{"formula": "orthorhombic La₃SiC₂O₉F₃", "sg": "Amm2", "xc": "SevenNet-l3i5 (machine-learned potential)", "remark": "doubtful: the cell and its end members may not have kept one structure", "mixing energy relative to LaCO₃F and LaSiO₃F in the P-62m structure [meV atom⁻¹]": 6.389}